Computed values

Fe3GaB2 (space group P6/mmm) by DFT-r2SCAN => largest site-resolved magnetic moment 2.08 Bohr magnetons, magnetization 0.00 T, absolute DOS spin polarization at E$_F$ 0.00 %, energy of the lowest non-ferromagnetic order relative to the ferromagnetic state -67 meV per magnetic atom
Gd4O3(O2)3 (space group Cm) by r2SCAN+rVV10 => volumetric mass density 7.40 g/cm^3, formation energy with respect to competing phases 110 meV per atom, atomization energy per atom 6.13 eV atom⁻¹
V$_2$CSe$_2$ (space group #164) by DFT-r2SCAN (remark: the magnetic order is undecided) => largest site-resolved magnetic moment 0.25 Bohr magnetons, magnetization 0.00 T, absolute DOS spin polarization at E$_F$ 0.00 %, energy of the lowest non-ferromagnetic order relative to the ferromagnetic state -2 meV per magnetic atom
Sb$_8$Te (space group #164), (0001) surface plane by r2SCAN+rVV10 => surface energy σ 0.24 J m-2
Na$_8$GaAl$_4$HSi$_6$BO$_{26}$F (space group #1), (110) surface plane by DFT-r2SCAN => surface energy σ 1.01 J m-2
ZnBeSe$_2$ (space group #31) by DFT-r2SCAN => cell volume per atom 19.9 A^3/atom
Sc$_7$ZrN$_8$ (space group #225) by DFT-r2SCAN => net magnetization 0.00 μB/atom
CoSc$_2$AsI$_2$ (space group #156), (11$\bar{2}$0) surface plane, without spin polarization by r2SCAN+rVV10 => surface energy σ 0.86 J m-2
La$_3$Fe$_2$Sb$_6$ (space group #67) by DFT-r2SCAN => cell volume per atom 27.4 A^3/atom
AgPSe (space group #62), (100) surface plane by DFT-r2SCAN => E$_{ads}$ of COOH (r2SCAN) 0.20 eV, E$_{ads}$ of HCOO (r2SCAN) -0.30 eV, adsorption energy of COOH relative to that of HCOO at the r²SCAN level 0.5 eV
Cu$_3$MgCdIn$_3$Si$_4$S$_{16}$ (space group #81) by DFT-HSE06 => computed band-gap energy 2.72 eV
ordered In$_{0.6}$Ga$_{0.4}$As (space group #160) by DFT-HSE06 => computed band-gap energy 0.41 eV